## CoSi$_2$(111) without adsorbates, its outer trilayer consisting of one Co plane between two Si planes, Br atom (in Br3Ti; bonded to Ti, and to Si of the surface; one of 2 alike) of reacted TiBr4 (split into Br3Ti (on Co and Si) and Br (on Co and Si)), areal coverage of 0.91 per square nanometer
r2SCAN+rVV10 results
remark: other products may be lower
bond length Br-Ti: 2.67 Å
bond length Br-Si (to the surface): 2.38 Å
height above the adsorbate-free surface's top heavy atom: 2.3 Å